Calculated properties

In5P3As2 (11-20) surface (space group No. 160), t_film = 4.2 Å | PBEsol | nearest-neighbor distance averaged over all atoms 2.511 Å | extent of the slab's atomic coordinates along the surface normal 2.819 Å | minimum nearest-neighbour distance 2.483 Å
SiSSe (space group No. 156), 2D sheet, 3-layer stack | r²SCAN+rVV10 (remark: doubtful) | electron affinity 5.70 eV
Ga3AlO6 (space group No. 146), neutral Ga on the Al site, 40-atom supercell, referenced to the pure elements | SevenNet-0 (machine-learned potential) | defect formation energy 3.02 eV
SnGe3 (space group R3m), (11-20) surface, 12.7 Å film, hydrogen-capped | r2SCAN | VBM depth below vacuum 4.51 eV
Nb3CN2 (010) surface (space group No. 71), t_film = 8.9 Å | PET-OMat-S (machine-learned potential) | surface energy γ 1.08 J/m2
PtIrGeSi (100) surface (space group No. 31), t_film = 5.4 Å | PBE (remark: doubtful: it includes the strain energy of another functional's geometry) | surface energy γ 1.67 J/m2
AlB2P2Sb (space group P3m1), (11-20) surface, 7.2 Å film | rSCAN | electron affinity 4.61 eV
GaBPAs (space group R3m), neutral P interstitial, 28-atom cell, from the pure elements | PBEsol | defect formation energy 1.14 eV
BiTaN2S (space group P-6m2), Pb substituting for Bi, 1 in 6 | r2SCAN | average DOS within approximately ±0.4 eV of the Fermi level 0.168 states/eV per atom
Li2TaNbO6 (space group No. 5) | MACE-MPA-0 (machine-learned potential) | average volume per atom 12.6 A^3/atom
CdZn5O6 (space group No. 156), Zn-site Ag (site 2 of 5), 1-in-20 replacement | r2SCAN (remark: doubtful: the moment doesn't fit the electron count, so bands are partly filled on this k-mesh) | M_tot per cell 0.826 μ_B | largest local spin magnetic moment μ_spin 0.234 μ_B
TiW (space group Cmmm), (010) surface, 6.8 Å film | WC | workfunction 4.78 eV
TaMo (space group Cmmm) | PBEsol | lattice parameter along the a axis 3.195 Å | lattice parameter b 4.602 Å | cell parameter along the c axis 4.436 Å | ρ_calc 14.10 g/cm³ | nearest-neighbor distance averaged over all atoms 2.734 Å | minimum nearest-neighbour distance 2.734 Å
tetragonal scheelite BiVO4 (001) surface (space group No. 88), t_film = 5.8 Å | PBEsol | surface energy γ 0.38 J/m2
Ge2SiN4 (010) surface (space group No. 11), t_film = 7.6 Å | HSE06@PBE | calculated E_g 2.11 eV
monoclinic ZrO2 (010) surface (space group No. 14), t_film = 5.2 Å | PBE | surface energy γ 2.15 J/m2 [measured: ZrO2 (monoclinic, P21/c): mean surface energy = 1.9 J/m² (surface enthalpy, derived from experimental data)]